transition-state theory on rev-vdW-DF2//r2SCAN+rVV10 gives the reaction O-H* + Zr(NMe2)4 → O-Zr(NMe2)3* + HNMe2 (with further changes of bonds; Zr(NMe2)4 = tetrakis(dimethylamido)zirconium) on TiN(111), with a full layer of O in the places of the next N, and H on one O in three (0.93 nm² cell, gas at 10 Pa) (remark: this method missed its lab check on sticking probabilities; a lower, reacted state exists; an upper limit; no saddle was found) a log10 of the reaction probability per collision (250 °C) of 0.0.